DFT results

harmonic transition-state theory on r²SCAN+rVV10//rev-vdW-DF2 run on elementary step SiHCl3* → SiCl3* + H* on NbSi2(10-12) (Si termination) with CH3 pre-adsorbed at 7.8 per nm², slab cell with a surface area of 1.53 nm² (remark: the same calculation in rev-vdW-DF2 missed its lab check on clean surfaces' barriers; the surface itself rearranges; the layer rearranges into a higher form than its reference, and a lower one may exist; may include a further rebuilding of the surface; the saddle is mainly another motion than the bond's breaking; may be too fast, as any rise to the separated fragments isn't counted) finished: log10 of the forward rate constant in s⁻¹ (200 °C) = -1.1, log10 of the forward rate constant in s⁻¹ (300 °C) = 1.2, log10 of the forward rate constant in s⁻¹ (400 °C) = 2.7, log10 of the reaction probability per collision from the gas (300 °C, if the layer doesn't block it) = -12.4
rev-vdW-DF2 run on PtCl2(CO)2 on the Si-terminated PtSi(011) surface (axes b < a < c) with a precoverage of 2.5 H per nm², slab cell with a surface area of 1.58 nm² (remark: a pose with a barely broken bond is lower; an adsorbed state may be short-lived; it may split as it lands) finished: longest Pt-Cl bond length within the adsorbate = 2.63 Å
DFT-HSE06 run on wurtzite aluminium nitride (space group P6_3mc, #186), mercury-for-aluminum substitution, charge +1, spin 1, about Cs symmetry, nucleus: Al with 4 N at 1.87 to 1.89 Å, 1.89 Å from the atom with the most spin, mean of 2 alike (remark: the isotropic part lacks core polarization) finished: isotropic ²⁷Al hyperfine coupling a = -12.2 MHz, axial ²⁷Al hyperfine coupling b (A∥ = a + 2b) = 0.42 MHz
r²SCAN+rVV10 run on SiMe3(NMe2) adsorbed on hydroxylated MgO(111), with 13.1 bridging OH per nm², non-dissociative adsorption, θ = 1.09 nm⁻² (remark: not checked against measurements) finished: adsorption energy (negative if bound) = -0.64 eV
TASK run on an O vacancy near the interface of Al2O3 on In-terminated InAs(001), 3.2 Å into the amorphous Al2O3 from interface 2, the lower cation-terminated (001) face of InAs against Al2O3, at a site bonded to 3 Al (remark: one site in one model; one charge is only metastable; includes a wider rearrangement of the stack; a nearby site is lower; a lower state of another sort isn't counted; a lower structure may be missing; the same calculation in HSE06 missed its lab check) finished: transition level above valence band of InAs (+2/+1) = 3.50 eV, transition level above valence band of InAs (+2/0) = 2.00 eV
PBEsol on HSE06 geometries run on monoclinic zirconium(IV) oxide, complex formed by a niobium-for-zirconium substitution and a hafnium-for-zirconium substitution, charge -1, spin 1, about C1 symmetry, nucleus: Zr with 7 O at 2.07 to 2.26 Å, 3.43 Å from the atom with the most spin (remark: not checked against measurements) finished: quadrupole coupling eQVzz/h of ⁹¹Zr = -21.0 MHz
r²SCAN+rVV10 run on polar orthorhombic (Pca21) HfO2 with Al on 6.25% of the cation sites and Mo on 3.12% of the cation sites, stress-free, one quasi-random Hf29Al2MoO64 cell, uniform polarization reversal with oxygen crossing the cation planes, through Pbcm finished: mean travel of the anions relative to the cations = 0.771 Å, effective charge of an anion over its travel = -2.04 e
DFT-HSE06 run on 4H-carborundum, complex formed by a titanium-for-silicon substitution and a scandium-for-silicon substitution, 4H polytype, charge 0, spin 1/2, on the quasi-cubic site of Si and the quasi-cubic site of Si, about C1 symmetry, nucleus: Sc with 4 C at 2.08 to 2.17 Å, part of the defect, 2.17 Å from the atom with the most spin (remark: transition-metal guests' couplings missed their lab check) finished: principal ⁴⁵Sc hyperfine value (smallest in size) = 30.6 MHz, principal ⁴⁵Sc hyperfine value (middle in size) = 33.2 MHz, principal ⁴⁵Sc hyperfine value (largest in size) = 125 MHz, core-polarization part of the isotropic ⁴⁵Sc hyperfine coupling = -14.6 MHz
r²SCAN+rVV10 run on clean Mo(110), band of the C-H stretch of CH3 bonded to Mo and Si (the 3rd highest in wavenumber of 3 such; one mode per cell) at the reacting site after the step SiHMe3 → SiMe3* + H*, 1.1 nm² per periodic cell (remark: not checked against measurements; the product may have lower forms) finished: infrared intensity (per cell, field normal to the surface) = 0.6 km/mol
rev-vdW-DF2 run on the transition state for diffusion of F into the Ni/Si-terminated NiSi(111) surface, axes b < a < c, the most weakly bound atom of an adsorbed layer of 10.4 F atoms/nm² (8 per cell), with the others left on the surface, between its most stable site up to 2.15 Å deep and that 2.15 to 4.3 Å deep (remark: the saddle leads to a state with a displaced host atom) finished: height of F above the clean surface's top atoms = -2.20 Å, distance from F to the nearest other F of the layer = 4.11 Å, Bader charge of F = -0.90 e
r²SCAN ΔSCF on r²SCAN+rVV10 geometries run on bare monoclinic HfO2(001), surface Hf atom (bonded to 6 O, and to C of the adsorbate; 1.1 Å below the adsorbate-free surface's top heavy atom) beside reacted AlMe2(OiPr) (split into C4H10AlO (on Hf and O) and CH3 (on Hf)), coverage 0.95 per nm² (remark: its lab check passed, but had no case like this; the surface is metastable, as it has a lower form; its calibration, in a metal, may not carry over; other products may be lower; less sure for a transition metal in a compound) finished: core-level Hf 4f7/2 binding energy (from the vacuum level of the adsorbate-free surface, calibrated to one measured line) = 22.00 eV
HSE06 on r²SCAN geometries run on a-InGaZnO4, O atom (bonded to 3 In and 1 Zn; 4.00 Å from the defect) at an O vacancy with one H 4.0 Å away (charge -1; as H on metal; the missing O was bonded to 1 In, 1 Ga and 1 Zn; the metals nearest to the vacant site are Ga at 1.4 Å, In at 1.7 Å, Zn at 2.2 Å, Zn at 3.3 Å and In at 3.5 Å) (remark: such values missed their lab check; a learned potential made the glass; metals trap two of the electrons, and in HSE06 such forms are almost never as stable as charge +1) finished: quadrupole coupling C_Q of ¹⁷O = 2.52 MHz
r²SCAN+rVV10 run on tetragonal (P42/nmc) Hf0.5Zr0.5O2:Tb with Tb at a cation-site fraction of 12.5% and compensating V_O at an O-site fraction of 3.12%, zero pressure, one Hf14Zr14Tb4O62 SQS (remark: this method missed its lab check; the tetragonal cell is distorted, and is tetragonal only on average; nearer to cubic than to tetragonal) finished: energy relative to the polar Pca21 phase = -25.6 meV per formula unit
DFT-r2SCAN run on CdTe (F-43m) with Al on 3.12% of the Cd sites (4.5×10²⁰ cm⁻³), periodic array of neutral dopants, at the undoped r2SCAN+rVV10 lattice (remark: not checked against measurements; rough, as the carriers share unlike valleys) finished: mean linear lattice strain if the cell were freed = 0.052 %, linear lattice strain per dopant density = 1.15 Å³, theoretical change in the band gap from the dopants' lattice strain alone = -0.005 eV
DFT-r2SCAN run on amorphous GaZnO_x (Ga/Zn = 2/1), Ga atom (bonded to 4 O at 1.81 to 1.87 Å) (the 4th highest in coupling of 4 such), quenched structure 6, no defects (remark: such values missed their lab check; a learned potential made the glass) finished: quadrupole coupling C_Q of ⁷¹Ga = -14.9 MHz, field-gradient asymmetry η = 0.40
rev-vdW-DF2 run on low-cristobalite SiO2(101) (single-silanol coverage: 4.9 nm⁻²), band of the symmetric In-O stretch of OH bonded to In (mixed with the bend of OH bonded to In and Si; one mode per cell) at the reacting site before the step In-O-H* + HfCl4 → In-O-HfCl3* + HCl (earlier: InMe3 binds at O-H and loses Me as CH4, then H2O replaces the grafted group's Me with OH, releasing CH4 (twice)), 1.6 nm² per periodic cell (remark: not checked against measurements; less sure, as it couples to atoms that were held) finished: infrared intensity (per cell, field normal to the surface) = 6.8 km/mol